{"compound": "Al2 As5 B2 In4 Sb3", "space_group": "Pm, no. 6", "method": "PBEsol", "total energy with respect to the Amm2-ordered phase [meV atom⁻¹]": 11.18}
{"compound": "ScInN2", "space_group": "P4/mmm", "method": "PET-OMat-S (machine-learned potential)", "total energy with respect to the Amm2-ordered phase [meV atom⁻¹]": 12.20}
{"compound": "KLaTi2O6", "space_group": "P4/mmm", "method": "PET-MAD-S 1.6 (machine-learned potential)", "remark": "doubtful", "total energy with respect to the Amm2-ordered phase [meV atom⁻¹]": 15.87}
{"compound": "Al4P3As", "space_group": "Pm", "method": "RPBE+D3", "remark": "doubtful: it includes the strain energy of another functional's geometry", "total energy with respect to the Amm2-ordered phase [meV atom⁻¹]": -0.697}
{"compound": "BaSrZr2O6", "space_group": "Fm-3m", "method": "PET-OMat-S (machine-learned potential)", "total energy with respect to the Amm2-ordered phase [meV atom⁻¹]": 3.365}
{"compound": "C4 Pb1 Si3", "space_group": "Amm2, no. 38", "system": "Pm site ordering", "method": "PBE+D3(BJ)", "remark": "doubtful: it includes the strain energy of another functional's geometry", "total energy with respect to the Amm2-ordered phase [meV atom⁻¹]": -0.005}
{"compound": "Al3 As4 B1", "space_group": "P4̄3m, no. 215", "method": "GFN1-xTB (tight binding)", "total energy with respect to the Amm2-ordered phase [meV atom⁻¹]": -29.78}
{"compound": "MgCd₂ZnSe₄ (magnesium cadmium zinc selenide)", "space_group": "P1, no. 1", "method": "PBE+D3(BJ)", "total energy with respect to the Amm2-ordered phase [meV atom⁻¹]": 2.528}